CuPd$_{6}$As [I4/mmm, No. 139] was studied in optPBE-vdW, where its density of states within about 0.2 eV of the Fermi level equals 0.603 states/eV per atom.